Simulation summary

| compound | space group | system | theory | remark | result | measured |
|---|---|---|---|---|---|---|
| Ba4GeTeI2 | P2/m | Sb_Ge, 1 in 4 | PBEsol | - | substitution energy E_sub -1.55 eV | - |
| La2Cu3Al | P63/mmc | neutral Cu-on-Al antisite, 36-atom cell | BEEF-vdW | - | density of states within about 0.4 eV of the Fermi energy 0.572 states/eV per atom | - |
| SrSbAsO6 | P312 | neutral Cu interstitial, 27-atom cell, from the pure elements | PBEsol | - | ΔEf 2.86 eV | - |
| Co2NiAgAl4 | Cmmm | - | r²SCAN | - | mean atomic volume 12.6 Å3/atom | - |
| (100) AgPS surface | Pnma | 11.8 Å film | optB88-vdW | - | ionization energy 4.66 eV | - |
| Ga2PAs | P4/mmm | - | PBEsol | - | density of states within about 0.4 eV of the Fermi energy 0.488 states/eV per atom; Hill shear modulus 28.81 GPa; Young's modulus E in the Hill approximation 78.10 GPa; c11 124.5 GPa; c12 87.63 GPa; c13 53.89 GPa | - |
| ZrNiAuAl | P-3m1 | - | PBEsol+DMFT | - | largest long-lived d-shell local moment in the paramagnetic state 0.060 Bohr magnetons; highest instantaneous on-site magnetic moment of the d electrons 1.024 Bohr magnetons; quasiparticle mass renormalization 1.099 | - |
| NbCoCuIn | F-43m | - | HSE06 | - | calculated max. energy gap near EF 0.335 eV; calculated highest occupied to lowest unoccupied eigenvalue gap 0.335 eV | - |
| (10-10) Pb2CdSe3 surface | P-3m1 | 14.6 Å film | vdW-DF-C09 | - | EA 3.88 eV | - |
| (010) Ca3YZr2N6 surface | C2/m | 15.1 Å film | PBEsol | - | density of states within about 0.2 eV of the Fermi energy 0.479 states/eV per atom | - |
| MgZr2In | P4/mmm | Zn substituting for Mg, 1 in 8 | PBEsol | - | density of states within about 0.4 eV of the Fermi energy 0.814 states/eV per atom | - |
| Fe2Co3Ni4 | C2/m | - | HSE06 | - | magnetic moment per atom 1.65 μ_B/atom | - |
| GaAl3As4 | Cm | - | r2SCAN0 | - | calculated max. energy gap near EF 2.952 eV; calculated highest occupied to lowest unoccupied eigenvalue gap 2.952 eV | Ga0.25Al0.75As (alloy, F-43m): band gap 2.0 eV (300 K, indirect, Schottky barrier photoresponse) |
| (110) Y5IrZn4 surface | P4/mmm | 4.9 Å film | HSE12 | doubtful: it includes the strain energy of another functional's geometry | γ_surf 1.19 J/m^2 | - |
| Sr3Gd4O9 | R3 | Sr_i^{0}, 32-atom cell | r²SCAN | - | calculated max. energy gap near EF 2.514 eV; calculated highest occupied to lowest unoccupied eigenvalue gap 0.298 eV | - |
| SiGeBi2Te6 | P31m | - | PBEsol+D3 | - | formation enthalpy -0.16 eV atom⁻¹ | - |
| D022 VAl3 | I4/mmm | As substituting for V, 1 in 9 | HSE06 | - | substitution energy E_sub 3.57 eV | - |
| CoPdSi | P4/nmm | Al_Si, 1 in 8 | PBEsol+DMFT | - | largest long-lived d-shell local moment in the paramagnetic state 0.459 Bohr magnetons; highest instantaneous on-site magnetic moment of the d electrons 1.421 Bohr magnetons | - |
| (001) Pb3SeTe2 surface | Immm | 20.1 Å film | LDA | - | EA 4.69 eV | - |
| Au8Ga3Sn2 | C2/m | - | PBEsol | - | elastic-constant Debye temperature TD 168.4 K | - |
| (010) HgZnS2 surface | Cm | 3.9 Å film | HSE06 | - | EA 3.62 eV | - |
| ZrTaCoNi3 | R3m | - | r²SCAN | - | mean atomic volume 13.1 Å3/atom | - |
| LaRhGa3 | I4mm | Ga_Rh^{0}, 25-atom cell | PBEsol | - | density of states within about 0.4 eV of the Fermi energy 0.498 states/eV per atom | - |
| BeSnSb2 | I-42d | (110) surface, 19.2 Å film | r²SCAN | - | ionization energy 4.69 eV | - |